Calculated properties

Compound; Case; Method; Remark; Result
ZrCl4 adsorbed on Ge(100)-(2×1), with one OH and one H on each dimer, and every OH on the same side of the row; coverage 0.78 per nm², reacted: split into ZrOHCl3 (with OH from the surface, on O) and Cl (on Ge), 1 Zr-Cl bond opened; HSE06-D3//r2SCAN+rVV10; "not checked against measurements; other products may be lower"; energy change on reactive adsorption of the gas-phase molecule (negative if exothermic) -1.91 eV
reaction Ru(CH3C(CH)CHC(CH2)CH3)(EtCp)* → Ru(EtCp)* + CH3C(CH)CHC(CH2)CH3* on Ru(10-15); -; optB88-vdW//rev-vdW-DF2; this method puts whole depositions too far uphill; surface reaction energy ΔE, each adsorbate in its own cell -0.46 eV
one Sr atom on a free-standing graphene membrane from which one C atom has been removed; at the transition state for passing through; r2SCAN+rVV10; -; "atom–sheet distance, measured from the sheet's mid-plane 0.12 angstrom; Bader partial charge of strontium 1.46 e; Hirshfeld spin moment of Sr 0.06 Bohr magnetons; net spin moment 0 Bohr magnetons; shortest Sr-C distance 2.31 angstrom; deformation energy, E_def, of the 2D sheet 8.46 eV"
encounter complex in the gas-phase silyl-transfer reaction between AlCl3 and SiH2Cl2 yielding Al(SiHCl2)Cl2 and HCl; singlet; ωB97M-V//ωB97X-D3(BJ); not checked against measurements; H − H(separated reactants) at 298 K -43.7 kJ/mol
electron-attachment-induced fragmentation of vapor-phase CoH(CO)4 into Co(CO)4⁻ and neutral H; -; PBE0-D3(BJ)//ωB97X-D3(BJ); "not checked against measurements; the double hybrid and the other functionals disagree"; reaction threshold energy from thermochemistry at 0 K -0.10 eV
non-crystalline In-Ga oxide of metal composition In:Ga = 1:5; "O vacancy holding one H (charge 0; as H on metal; the missing O was bonded to 1 In and 2 Ga; nearest metals Ga at 1.9 Å, In at 2.1 Å, Ga at 2.1 Å, Ga at 3.1 Å and Ga at 3.6 Å)"; HSE06 hybrid DFT; "not checked against measurements; a learned potential made the glass"; excess energy over the mean of the next higher and next lower charge states (positive means never the ground state) 0.53 eV
2H-tungsten diselenide; Cd atom occupying a W lattice site; HSE06 hybrid DFT; -; "ZPL (e⁻ capture at q = 0) 1.11 eV; reorganization energy for electron capture by the q = 0 defect 0.07 eV; luminescence peak if a centre of charge 0 captures an electron radiatively 1.04 eV; photoluminescence linewidth at room temperature for recombination of a conduction-band electron with the defect in charge state 0 0.14 eV"
amorphous Al2O3 with 7.2 OH per 100 Å² of surface; "reaction O-[C3H9Si]* + MoO2Cl2 → O-MoOCl2(O[C3H9Si])* at a full inhibitor layer of (dimethylamino)trimethylsilane (bound by SiMe3(NMe2) + H* → SiC3H9* + C2H7N; 2.7 per nm²), less one molecule per cell,, 1.11 nm² cell, gas at 10 Pa"; transition-state theory on optB88-vdW//r2SCAN+rVV10; "not checked against measurements; from a constrained structure, not a true saddle; one patch of a glass that a learned potential made; the slab has a lower form; with estimated vibrations"; common logarithm of the forward reaction rate coefficient (per second, from the adsorbed state) at 400 °C 0.5
otherwise hydrogen-terminated Si(110) surface; band of the umbrella of CH3 bonded to Si (one mode per cell) at the reacting site after the step SiH3CH3(g) → SiH2CH3* + H* (at two bonded surface atoms (bare Si and bare Si)), 1.3 nm² cell; r2SCAN+rVV10; the product may have lower forms; "harmonic frequency 1262 cm-1; ω_harm (D in place of H) 991 cm-1"
a stack of amorphous HfO2 and amorphous SiO2 between TiN(001) electrodes with 1.7 more O per nm²; interface 2 (with the amorphous SiO2); r2SCAN meta-GGA; "one small model of the interface; the same calculation in HSE06 failed its lab check"; barrier for electron emission from the metal Fermi level to the oxide conduction band edge 2.80 eV
gaseous cyclo[C(CH(CH3)2)CH2CH2C(CH3)CHCH]; 10 Pa in 100 Pa of N2; unimolecular rate theory on ωB97M-V//PBE0-D3(BJ); "this method missed its lab check on main-group rates; faster routes may be missing"; "log10 of an upper bound on the total one-step unimolecular decomposition rate in s⁻¹ at 100 °C -20.4; log10 of an upper bound on the total one-step unimolecular decomposition rate in s⁻¹ at 200 °C -12.0; log10 of an upper bound on the total one-step unimolecular decomposition rate in s⁻¹ at 300 °C -6.5; log10 of an upper bound on the total one-step unimolecular decomposition rate in s⁻¹ at 400 °C -2.6; conservative (lower-bound) decomposition temperature, total one-step unimolecular rate of 0.01 s⁻¹ 420 °C"
a-InGaZnO4 (low density, 5.24 g/cc); O atom (bonded to 1 In, 1 Ga and 2 Zn at 1.96 to 2.17 Å), defect-free, quenched sample 7; LAK on r2SCAN geometries; "such values missed their lab check; a learned potential made the glass"; nuclear quadrupole coupling constant C_Q of ¹⁷O -1.33 MHz
Pca2₁ Hf0.75Zr0.25O2 with 6.25% Sc on cation sites, compensated by vacancies on 1.56% of O sites; stress-free, one quasi-random Hf23Zr7Sc2O63 cell, single domain, axis 1 the long one and 3 along the polarization as counted from fluorite; r2SCAN meta-GGA; not checked against measurements; "piezoelectric tensor element e33 -1.15 C/m²; piezoelectric tensor element e31 -1.58 C/m²; piezoelectric tensor element e32 -1.41 C/m²; piezoelectric tensor element e15 -0.25 C/m²; piezoelectric tensor element e24 0.63 C/m²"
a single Cu adatom on Cu(111) with Ru in a quarter of its top layer; -; transition-state theory on r2SCAN+rVV10 with PBEsol's prefactor; "not checked against measurements; the slab's magnetism may be an artefact; the added element's arrangement is assumed; only a scale, as the barrier is under 3 kT"; "rate constant k_hop(100 °C) per path, easiest direction 1.8e+11 s⁻¹; rate constant k_hop(250 °C) per path, easiest direction 3.9e+11 s⁻¹; rate constant k_hop(400 °C) per path, easiest direction 5.8e+11 s⁻¹"
single gas-phase pair of neutral Ca and Ge atoms; lowest electronic state found, classical scattering by the repulsive part of the potential, by centre-of-mass energy; scalar-relativistic LDA; not checked against measurements; "σm at 100 eV 3.74 Å²; σm at 300 eV 2.20 Å²; σm at 1000 eV 1.09 Å²; σm at 3000 eV 0.543 Å²"
F_N in an amorphous-HfO2 stack between TiN(001) electrodes carrying 5.2×10¹⁴ additional O per cm²; in the electrode's outer plane at interface 1, at a site bonded to 1 Hf + 5 Ti, 8.6×10¹³ per cm²; DFT (PBEsol); "one site in one model; includes another atom's leaving its site; another form of the defect shifts it differently; includes a wider rearrangement of the stack; only its sign was checked against measurements"; change in the barrier to electrons at the gate electrode (positive when the effective work function goes up) -0.36 eV
the reaction CH2CHC* → CH2CC* + H* on Ir(211); -; harmonic transition-state theory on rev-vdW-DF2; this method missed its lab check on barriers; "lg(k_fwd/s⁻¹) at 200 °C 9.7; lg(k_fwd/s⁻¹) at 300 °C 10.3; lg(k_fwd/s⁻¹) at 400 °C 10.8; lg(k_rev/s⁻¹) at 300 °C, site-normalised, unit coverages 6.0"
wurtzite AlN with Zn on 16.7% of the cation sites and Hf on 16.7% of the cation sites; (0001) film at -3% biaxial strain, one quasi-random Al32Zn8Hf8N48 cell; r2SCAN+rVV10; this method missed its lab check; thickness-extensional coupling factor squared, k_t² 5.4 %
clean (001) surface of C54-type TiSi2; "MoCl5 adsorbed on a full inhibitor layer of aniline (bound by aniline → C6H6N* + H*; 4.5 per nm²), 1.57 nm² cell"; optB88-vdW//r2SCAN+rVV10; "not checked against measurements; the adsorbed precursor is ionized, so this holds only at about one per cell; the slab has a lower form"; molecular adsorption energy (negative if bound) -0.97 eV
2H-aluminum nitride; As atom occupying a N lattice site, charge +1, spin 1/2, about C3v symmetry, nucleus: Al with 4 N at 1.86 to 1.93 Å, 4.77 Å from the atom with the most spin, mean of 3 alike; DD-PBE0 on HSE06 geometries; the sign means little, as η is near 1; aluminum-27 nuclear quadrupole coupling eQV_zz/h -5.94 MHz
clean GaAs(110); "reaction SiH4(g) → SiH3* + H* (dissociative adsorption; SiH3 goes to the As atom and H to the Ga atom) at two top atoms that surface each other across a trough (bare Ga and bare As), 1.35 nm² cell"; RPBE//r2SCAN+rVV10; r2SCAN+rVV10 missed its lab check on barriers; "energy barrier measured from the adsorbed state 0.85 eV; energy of the transition state above the separated reactants 1.01 eV; reverse reaction barrier 0.63 eV; overall energy barrier (largest rise from any state to a later one) 1.01 eV"
C15 CuBe2; (111) top surface, current along [10-1], single crystal with fully diffuse surfaces; r2SCAN + a Boltzmann size-effect model; "not checked against measurements; its bulk resistivity comes from a calculation that missed its lab check"; "ρ(295 K) of a square wire, w = h = 5 nm 27.7 μΩ·cm; ρ(295 K) of a square wire, w = h = 10 nm 16.5 μΩ·cm; ρ(295 K) of a square wire, w = h = 20 nm 10.7 μΩ·cm"
clean (100) surface of NiO; etch step CH3Cl(g) → CH3 (on 1 Ni) + Cl (on 1 Ni) (CH3Cl breaking its C-Cl bond), 1.38 nm² cell; r2SCAN+rVV10; "not checked against measurements; no Hubbard U"; "reactant adsorption energy before reaction (negative means binding) -0.61 eV; ΔE from the separated reactants to the product -0.02 eV"
hydroxyl-covered anatase TiO2(001) with a terminal OH density of 4.7 × 10¹⁴ cm⁻²; "surface O atom (bonded to H and 2 Ti, and to Mo of the adsorbate; 1.3 Å below the adsorbate-free surface's top heavy atom) beside the adsorbed product of the step O-H* + MoO2Cl2 → O-MoO2Cl* + HCl, coverage 0.78 per nm²"; HSE06 ΔSCF on r2SCAN+rVV10 geometries; "its lab check passed, but had no case like this; the real surface's full reconstruction is left out; the product may have lower forms"; "BE(O 1s) relative to E_vac of the surface prior to adsorption (single-line experimental calibration) 537.16 eV; binding energy offset of the oxygen 1s photoemission peak from the substrate's own peak 1.41 eV"